Within r2SCAN+rVV10, rhombohedral ordered YTe0.5Se0.5 (space group R-3m) is found to have a ρ of 6.07 g/cm3, an energy relative to competing phases of 41 meV per atom, a cohesive energy of 5.28 eV atom⁻¹ and a DOS at EF of 0.37 per eV per atom.
TbAlB4 (space group Cmmm) was studied in r²SCAN, where its heat of formation equals -0.55 eV atom⁻¹.